r2SCAN+rVV10//rev-vdW-DF2 gives the formation of cyclo[C(CH₃)CH₂CH₂CH₂CH]* and H* from cyclo[C(CH₃)CH₂CH₂CH₂CH₂]* on the Si termination of PtSi(011) (lattice constants b < a < c) (remark: the same calculation in rev-vdW-DF2 missed its lab check) an energy barrier for the surface reaction from the adsorbed initial state of 1.24 eV.

rev-vdW-DF2 predicts that the reaction CCHCHCHCO* → CHCHCHC* + CO* on Rh(111) has a d(C–C) at the saddle point for the bond being cleaved of 1.82 angstrom, a rigid-slab imaginary frequency at the first-order saddle point, given as a positive number of 415 cm⁻¹, a q_Bader(ads) at the TS of -0.55 e and a change in forward activation energy on including zero-point energy of -0.08 eV.

HISS predicts that amorphous indium zinc oxide (2:1 In:Zn) with one O replaced by N (EF at the conduction band edge, referenced to half the total energies of N₂ and O₂) (remark: a learned potential made the glass; not checked against measurements, and a related check on crystals missed; a single hole may be bound too weakly) has a root-mean-square deviation of the formation energy from its site average, charge 0 of 0.24 eV.

LAK on r2SCAN geometries predicts that an O atom (bonded to 2 In and 1 Ga at 1.90 to 2.12 Å) in low-density amorphous InGaZnO₄ (4.75 g/cm³) (defect-free, melt-quenched sample 4) (remark: such values missed their lab check; a learned potential made the glass) has a ¹⁷O C_Q of 5.25 MHz.

r2SCAN+rVV10 gives Ta5/Cu(111) (lowest total energy among the structures sampled, no cluster-surface reaction) (remark: this method missed its lab check) an energy per atom to break the cluster up completely into isolated adatoms on the surface of 2.23 eV, a ΔE for detaching one adatom to infinite separation on the surface of 2.77 eV, a formation energy per atom with respect to bulk metal of 2.00 eV and a per-atom atomisation energy of the adsorbed cluster into gas-phase atoms, leaving the clean slab of 6.31 eV.

PBE0-D3(BJ)/SMD//B3LYP-D4 predicts that the aqueous cleavage of the B-O bond of [BF3-OH]⁻ by HF with H3O⁺ (3 additional explicit water molecules, 1 M preassociated etchant, direct pathway without adduct formation) (remark: this method missed its lab check; the change with temperature is unreliable) has a log10 of the reaction rate per bond in 1/s from the Eyring equation at 80 °C with the preassociated etchant complex at 1 M of -1.2.

rev-vdW-DF2//r2SCAN+rVV10 predicts that the reaction [C2H2N3]* + HfCp(NMe2)3 → NMe2* + [C2H2N3]Hf(C5H5)(NMe2)2 (HfCp(NMe2)3 = (cyclopentadienyl)tris(dimethylamido)hafnium) at a full inhibitor layer of 1,2,4-triazole (bound by triazole + NH2* → C2H2N3* + NH3; 3.4 per nm²) on amorphous Si₃N₄ surface with 4.3 NH₂ nm⁻² and 4.3 NH nm⁻² (surface cell area 1.16 nm²) (remark: not checked against measurements; its edge-sharing tetrahedra may be unusually reactive; one patch of a glass that a learned potential made; the slab has a lower form) has a reaction energy to the adsorbed products, relative to the separated reactants of -1.67 eV.

HSE06 on r2SCAN+rVV10 geometries gives non-polar orthorhombic HfO₂ (space group Pbcn) co-doped with 12.5 cat.% Y and 12.5 cat.% Nb (no applied stress, one SQS realization with cell contents Hf₂₄Y₄Nb₄O₆₄) (remark: not checked against measurements) an energy relative to the polar o-phase (Pca2_1) of -17.2 meV per formula unit.